{"formula": "ZnGeN2", "sg": "P21/c", "case": "(010) surface, 6.4 Å film", "xc": "GGA-PBEsol", "specific surface energy [J m⁻²]": 1.40}